## Co$_2$S$_3$Se$_3$V$_2$ [No. 2], 2/2 superlattice
optPBE-vdW results
formation energy per atom: -0.7 eV atom⁻¹

## CoFeSi$_2$Y [No. 119]
PBEsol results
formation energy per atom: -0.8 eV atom⁻¹